Simulation summary

## ZrSiO₄ (zirconium silicate) (I4₁/amd), interstitial hydrogen atom (Hᵢ), charge 0, spin 1/2, about C1 symmetry, nucleus: Zr with 8 O at 2.16 to 2.34 Å and 1 H at 2.53 Å, with the most spin
DD-PBE0 on HSE06 geometries results
remark: hardly checked against measurements for such a metal; this charge is never the stable one; much of the isotropic part may be the PAW potential's error; the isotropic part is numerically unsure by about 3 MHz; the orbital term is left out, and may be large; the isotropic part lacks core polarization
isotropic ⁹¹Zr hyperfine coupling a: 179 MHz